Computed values

* Nb1 Pt2 Rh2 V1 Zn2 (C222): PBEsol+SOC (remark: doubtful: it includes the strain energy of another functional's geometry) E$_{mix}$ (ref. NbRhPtZn and VRhPtZn, both I$\bar{4}$m2) 4.749 meV/atom